MnCoSi$_{4}$ in Pmmm / r2SCAN / magnetization M 0.00 Bohr magnetons per atom